{"compound": "gas-phase electron–HfCl3 collision process yielding the HfCl2⁺ fragment ion, a neutral Cl atom and 2 free electrons", "method": "B2GP-PLYP-D3(BJ)//ωB97X-D3(BJ)", "remark": "not checked against measurements", "0 K thermochemical threshold energy [eV]": 12.68}
{"compound": "gas-phase silylation reaction NiCl2 + SiH4 → Ni(SiH3)Cl + HCl", "method": "PW6B95-D3(BJ)//ωB97X-D3(BJ)", "remark": "not checked against measurements; the saddle lies below the separated products", "enthalpy of activation at 298 K (triplet pathway, from separated reactants) [kJ mol⁻¹]": 102.6}